{"formula": "Sr₃Pd₄Zn₄", "sg": "#71", "xc": "r²SCAN", "shear modulus [GPa]": 21.6, "Young's modulus [GPa]": 58.3, "Poisson ratio": 0.35, "density [g/cm³]": 6.48, "hydrostatic bulk modulus [GPa]": 61.5, "universal anisotropy index": 0.34}